Calculated properties

As14Au2Te19 (P1) (dopants far apart) was studied in rVV10 (remark: doubtful: the cells may differ in a second way, such as a distortion that only some of them made, so their differences needn't come from the stated change), where its interaction energy of the pair (negative for attraction) equals -0.213 eV. Within r2SCAN+SOC, Ti8Al7Ge (Fmmm) (mid pair) (remark: doubtful: it includes the strain energy of another functional's geometry) is found to have an interaction energy of the pair (negative for attraction) of 0.047 eV.